Formula  Case  Functional  Remark  Result
(101) face of alpha-cristobalite SiO2 carrying 4.9 hydroxyls per square nanometre as single silanols  O atom (in C2H6O2Sb; bonded to H and Sb; accepting an H bond from O, donating an H bond to O) of the adsorbed product of the step O-Sb(OEt)2* + H2O → O-Sb(OH)(OEt)* + EtOH (earlier: Sb(OEt)3 binds at O-H and loses OEt as EtOH), at a coverage of 0.61/nm²  r²SCAN+rVV10  the product may have lower forms  oxygen–hydrogen bond length 0.98 Å; oxygen–antimony bond length 1.96 Å; H···A contact length of the accepted hydrogen bond (D = O) 1.78 Å; H···O distance of the donated hydrogen bond 1.98 Å; vertical distance above the highest heavy atom of the adsorbate-free surface 1.4 Å
bare rutile TiO2(110)  surface O atom (bonded to H and 2 Ti; donating an H bond to N; level with the adsorbate-free surface's top heavy atom) beside the adsorbed product of the step N2H4 → NHNH2* + H* (N2H4 dissociates at a bond to H), coverage 0.87 per nm²  r²SCAN+rVV10  the product may have lower forms  oxygen–hydrogen bond length 0.97 Å; O-Ti bond length (min) 2.01 Å; longest O–Ti bond length 2.02 Å; H···N distance of the donated hydrogen bond 2.27 Å